We ran a photovoltaic cell's simulation (drift-diffusion, with HSE06's gap and AMSET on r2SCAN's bands) on orthorhombic Cu2SiS3 in Cmc21 and found that its cell efficiency under the laser at 520 nm is 0.00 %.